- Nb-Ag-Ru compound NbAgRu (P6₃/mmc), on the lattice of NbCuAg: HSE06 hybrid DFT computed VBM–CBM gap 0.00 eV